Simulation summary

r2SCAN meta-GGA gives Cs2AgI (P4/mmm) a formation energy of -0.89 eV per atom. BEEF-vdW predicts that LiSe3S5 (P1) has a formation energy of -0.12 eV per atom. DFT (PBEsol) predicts that CrV2ScN (P4/mmm) has a formation energy of -0.42 eV per atom. DFT (PBEsol) predicts that K2ZnO2 (I4/mmm) has a formation energy of -1.34 eV per atom. LAK predicts that Nb3WSn2 (Amm2) (remark: doubtful: it includes the strain energy of another functional's geometry) has a formation energy of 0.05 eV per atom. PET-OMat-S+D3(BJ) (machine-learned potential) gives Li2YScI8 (C2/m) a formation energy of -1.60 eV per atom. DFT (PBEsol) predicts that famatinite-type In3GaAs4 has a formation energy of -0.22 eV per atom. DFT (PBEsol) predicts that barium hexafluoronickelate(IV) (R-3m) has a formation energy of -2.48 eV per atom. r2SCAN meta-GGA predicts that PtNO2F6 (Cmmm) (remark: doubtful: it includes the strain energy of another functional's geometry) has a formation energy of -1.08 eV per atom. DFT (PBEsol) gives SrAlZn2Ga (Imm2) a formation energy of -0.34 eV per atom. optB88-vdW predicts that SrCd2As2 (R-3m) has a formation energy of -0.50 eV per atom. DFT (PBEsol) gives Sc3InAlN5 (Imm2) a formation energy of -1.39 eV per atom. HSE06 hybrid DFT predicts that MgAuZn (Imma) (remark: doubtful: it includes the strain energy of another functional's geometry) has a formation energy of -0.37 eV per atom. DFT-LDA predicts that Ru2TiCN2 (I4/mmm) (remark: doubtful: it includes the strain energy of another functional's geometry) has a formation energy of -0.08 eV per atom. HSE06 hybrid DFT gives Mg2AuGaSe4 (I-42m) a formation energy of -0.92 eV per atom. DFT-LDA predicts that RbMgCuSe2 (Cmme) (remark: doubtful: it includes the strain energy of another functional's geometry) has a formation energy of -0.85 eV per atom. HSE06 hybrid DFT predicts that SnTaGe2 (Pmc2_1) has a formation energy of 0.30 eV per atom. HSE06 hybrid DFT gives Pb2Mg2SeSTe2 (Pm) a formation energy of -0.83 eV per atom. PET-OMat-S (machine-learned potential) gives Ba2Sr2Pd (P4/mmm) a formation energy of -0.27 eV per atom. r2SCAN meta-GGA predicts that RuRh2 (Immm) has a formation energy of 0.01 eV per atom. SevenNet-0 (machine-learned potential) gives Ta2SbAsO10 (P-4) a formation energy of -2.02 eV per atom. HSE06 hybrid DFT gives Hf2PbSiO8 (Cmm2) a formation energy of -2.64 eV per atom. MACE-MPA-0 (machine-learned potential) gives SrMg2Zr2O7 (Imm2) a formation energy of -3.16 eV per atom. DFT-LDA predicts that CdHg3ZnTe5 (R3m) has a formation energy of -0.23 eV per atom. r2SCAN+SOC gives Ga2Al2PSb3 (R3m) a formation energy of -0.27 eV per atom. WC gives KTlI2 (R3m) a formation energy of -1.30 eV per atom. HSE06 hybrid DFT predicts that HfAuAl (P6_3/mmc) has a formation energy of -0.57 eV per atom. r2SCAN meta-GGA predicts that Ag3NbS4 (I-43m) has a formation energy of -0.45 eV per atom. PET-OMat-S (machine-learned potential) gives LaNiGe2Sn (I4mm) a formation energy of -0.54 eV per atom. MS-PBEl gives Pb6SSe3Te2 (C2/m) (remark: doubtful: it includes the strain energy of another functional's geometry) a formation energy of -0.43 eV per atom. WC predicts that NbCo4Al (F-43m) (remark: doubtful: it includes the strain energy of another functional's geometry) has a formation energy of -0.27 eV per atom. vdW-DF2 predicts that CdTlF6 (R-3) (remark: doubtful: it includes the strain energy of another functional's geometry) has a formation energy of -1.74 eV per atom.